DFT-r2SCAN predicts that the (100) C15 W₂Hf surface in #227 has a surface energy γ of 3.40 J/m^2.

r²SCAN+rVV10 gives the (111) RuCa₂H₆ surface in #225 a surface energy γ of 0.73 J/m^2.

r²SCAN+rVV10 gives the (111) spinel Rh₂MgO₄ surface (remark: may be polar) a surface energy γ of 2.23 J/m^2.

DFT-r2SCAN predicts that the (311) surface of ZrCu2Zn in Fm-3m has a surface energy γ of 1.89 J/m^2.